MgCdSe2 (R3m), (10-10) in-plane biaxial strain of +1% | PET-MAD-S 1.6 (machine-learned potential) | average volume per atom: 27.8 Å³ per atom
SnSi4C5 (R3m), (0001) in-plane biaxial strain of +1.5% | DFT-LDA | harmonic average of the effective mass of holes over crystal directions: 0.626 m₀ | energy relative to the unstrained structure: 8.180 meV atom⁻¹ | avg. in-plane stress (+ = tension): 7.663 GPa